[HSEsol] BaRh3Ge2 [P6/mmm], Al at the Ge position (Al_Ge), 1 out of 12: near-Fermi-level density of states (DOS, window half-width ≈ 0.4 eV) = 0.279 states/eV per atom
[r²SCAN] Mg2Pd4In3 [P-3m1], (11-20) facet, 9.1 Å thick: surface energy γ = 0.9 J/m^2